With DFT-PBEsol, we obtain for hexagonal LaHfAu$_2$Ga$_2$ (space group P$\bar{6}$m2) (remark: without LO-TO splitting) a highest optical phonon frequency at Γ of 213 cm^-1.
With DFT-r2SCAN, we obtain for cubic CoW (space group Pm$\bar{3}$m) (remark: not the ground state) a mean density of states in a window of roughly ±0.2 eV centred on E$_F$ of 0.664 states/eV per atom, a near-E$_F$ spin polarization of 15.56 % and a largest local spin magnetic moment μ$_{spin}$ of 1.839 μB.
Calculations on ZrNiGe half-Heusler with DFT-PBEsol yield a m$_h$* (harmonic average over directions) of 0.597 m_0, an isotropic shear modulus μ (Hill approximation) of 86.36 GPa, a Young's modulus (Voigt–Reuss–Hill average) of 217.9 GPa, a C11 of 268.9 GPa and a C12 of 93.77 GPa.
Calculations on MgCdPb2P4 (space group I-4) with DFT-PBEsol yield a C44 of 32.31 GPa, a Poisson's ratio (Hill) of 0.314, a polycrystalline longitudinal sound velocity of 4.018 km s⁻¹, a transverse sound velocity v$_t$ of the polycrystalline aggregate of 2.092 km s⁻¹ and a Debye characteristic temperature from elastic data of 234.2 K.
With PET-MAD-S 1.6 (machine-learned potential), we obtain for orthorhombic Ca$_2$SrMg (space group Cmmm) a mean atomic volume of 40.6 Å^3/atom.
Calculations on orthorhombic CGeSi$_4$ (space group Imm2) with PET-OMAD-S (machine-learned potential) yield an E$_f$ of 0.22 eV per atom.
With CAM-B3LYP, we obtain for trigonal CaVZnF$_6$ (space group P312) a softest optical mode frequency at q = 0 (negative if unstable) of 125.5 cm^-1.
Calculations on trigonal Ga$_6$P$_4$AsSb (space group P3m1) with PET-OMAD-S (machine-learned potential) yield an isotropic shear modulus μ (Hill approximation) of 37.75 GPa, a Young's modulus (Voigt–Reuss–Hill average) of 95.65 GPa, a C11 of 119.9 GPa, a C12 of 48.85 GPa, a C13 of 32.16 GPa and a C33 of 149.8 GPa.
Calculations on Ni2CuAgC8N8 (space group Amm2) with PBEsol+SOC (remark: doubtful: the run may have ended in a false, metastable or unconverged electronic or spin state) yield a largest local spin magnetic moment μ$_{spin}$ of 0.490 μB.
Calculations on In4AlBi3Sb2 (indium aluminum bismuth antimonide) (space group C2) with DFT-r2SCAN yield a density of 6.289 g/cc, a mean nearest-neighbour distance of 2.790 Å, a cell parameter a of 14.72 Å, a b of 6.598 Å, a c of 10.42 Å and an angle β between the conventional lattice vectors a and c of 134.9 °.
Calculations on CrB-type NbB with DFT-r2SCAN yield a bulk resistivity at room temperature of 9.7 μΩ-cm. Experimentally, it has a resistivity of 64.5 μΩ cm (rhombic).
Calculations on tetragonal MnCuZn$_6$ (space group P4/mmm) with DFT-HSE06 yield an E$_f$ of -0.04 eV per atom.
Calculations on Mo2BP (space group P63/mmc) (on the lattice of Ta2BP) with DFT (LDA) yield a calculated energy gap of 0.00 eV.
With DFT-PBEsol, we obtain for trigonal Si$_5$Ge (space group P3m1) a calculated energy gap of 0.43 eV.
With vdW-DF, we obtain for trigonal CsKNa$_2$Te$_2$ (space group P$\bar{3}$m1) a calculated energy gap of 1.97 eV.
Calculations on monoclinic Pb$_6$S$_2$Te$_3$Se (space group Cm) with DFT-HSE06 (remark: doubtful: the cells may differ in a second way, such as a distortion that only some of them made, so their differences needn't come from the stated change) yield a mean nearest-neighbour distance of 3.024 Å.
Calculations on rhombohedral NaIrSe$_2$ (space group R$\bar{3}$m) with DFT-r2SCAN yield a m$_h$* (harmonic average over directions) of 0.982 m_0.
Calculations on tetragonal LaCuAl$_2$Ga (space group I4mm) (ε$_{biax}$ = -1.5% in the (001) plane) with rMS-RPBEl yield a mean density of states in a window of roughly ±0.2 eV centred on E$_F$ of 0.268 states/eV per atom, an elastic strain energy of 3.874 meV/atom and a mean in-plane stress σ$_∥$ (positive = tensile) of -2.052 GPa.
With DFT-r2SCAN, we obtain for triclinic CaMg$_2$Al$_2$Se$_6$ (space group P1) a calculated energy gap of 2.48 eV.
Calculations on tetragonal Ga$_4$CO$_4$ (space group I$\bar{4}$) (uniaxial strain ε = +0.5% along [110]) with GFN1-xTB (tight binding) yield a mean atomic volume of 14.1 Å^3/atom.
With PET-OMat-S (machine-learned potential), we obtain for ZrRhPdAu (space group Pmmm) (remark: without LO-TO splitting) a highest optical phonon frequency at Γ of 189 cm^-1.
Calculations on tetragonal Mn$_2$Fe$_4$Al$_3$In$_3$ (space group I4/mmm) with DFT-PBEsol (remark: doubtful: it relaxed to a cell whose proportions differ from the given one's by over 8%) yield a mean atomic volume of 14.0 Å^3/atom.
Calculations on trigonal Cs$_3$RbNa$_2$Sb$_2$ (space group P3m1) with DFT-HSE06 yield a mean atomic volume of 45.3 Å^3/atom.
Calculations on monoclinic YCuSnSe$_2$S (space group Cc) (ε$_{biax}$ = +1.2% in the (100) plane) with DFT-PBEsol (remark: doubtful) yield a mean electronic dielectric constant ε$_∞$ of 11.45 and a n$_{avg}$ (long-wavelength limit, mean over directions) of 3.383.
Calculations on tetragonal Ti$_3$MoNi$_2$ (space group P4/mmm) with PET-OMat-S (machine-learned potential) yield an E$_f$ of -0.31 eV per atom.
With TASK, we obtain for monoclinic CaMg$_5$Se$_6$ (space group C2/m) (ε$_{biax}$ = +0.5% in the (100) plane) a calculated energy gap of 4.39 eV.
With DFT-PBEsol, we obtain for Mn2RhIn (space group F-43m) (on the lattice of Mn2CoIn) a softest optical mode frequency at q = 0 (negative if unstable) of 180.1 cm^-1.
Calculations on trigonal In$_5$AlN$_3$As$_3$ (space group P3m1) with DFT-HSE06 yield a mean density of states in a window of roughly ±0.4 eV centred on E$_F$ of 0.072 states/eV per atom.
Calculations on orthorhombic Lu$_3$TaN$_4$ (space group Cmmm) with DFT-PBEsol yield a density of 13.11 g/cc, a mean nearest-neighbour distance of 2.249 Å, a cell parameter a of 6.520 Å, a b of 9.157 Å, a c of 3.233 Å and an average distance from the Lu site to its 6 nearest neighbors of 2.320 Å.
Calculations on monoclinic Al$_3$GaO$_6$ (space group Pc) (uniaxial strain ε = -2% along [010]) with DFT-PBEsol yield an ε(0) of 13.6.
With DFT-r2SCAN, we obtain for Ag2CaSiTe4 (space group I-42m) a CBM effective mass of 0.23 m_0.
Calculations on HfTiSi2S8 (space group I-4m2) (-1.5% uniaxial strain along [100]) with DFT-PBEsol yield a calculated energy gap of 0.93 eV.